First-principles data

With HSE06, we obtain for an O vacancy near the SiO2/Si(001) interface (model 2) (site with 2 bonded Si neighbours, 0.8 Å into Si from interface 1) (remark: one site in one model; shallow levels aren't counted) a stable charge state throughout the Si band gap of 0.00 e.